Simulation summary

[r²SCAN+U] α-MnMoO4, neutral oxygen-site vacancy, O-rich: formation energy = 4.24 eV
[r²SCAN+U] GaCrO3 (space group R-3), neutral oxygen-site vacancy, O-rich: formation energy = 5.46 eV
[r²SCAN+U] Mn3Al2Si3O12 garnet, neutral oxygen-site vacancy, O-rich: formation energy = 6.38 eV
[DFT-r2SCAN] Ba2Ru3O8 (space group C2/m), neutral oxygen-site vacancy, O-rich: formation energy = 3.34 eV
[DFT-r2SCAN] Zr2MnIr3 (space group R-3m), neutral iridium-site vacancy, Ir-rich: formation energy = 2.86 eV
[DFT-r2SCAN] chalcopyrite ZnGeAs2, neutral zinc-site vacancy, Zn-rich: formation energy = 2.17 eV
[DFT-r2SCAN] Cd4SiS6 (space group Cc), neutral sulfur-site vacancy, S-rich: formation energy = 2.47 eV
[r²SCAN+rVV10] GdFeO3-type BaZrS3, neutral sulfur-site vacancy, S-rich: formation energy = 3.27 eV